Ru2Sr (Fd-3m, cubic) / r2SCAN, from the Fermi surface / average plasma frequency 5.64 eV
Na2Se2O7 (P-1, triclinic) / HSE06 / calculated bandgap 5.17 eV
CsZn4P3 (P4/mmm), (001) surface / r2SCAN+rVV10 / ionisation energy 1.44 eV
Ga7Rb (R-3m, rhombohedral) / r2SCAN / net magnetization 0.00 μB/atom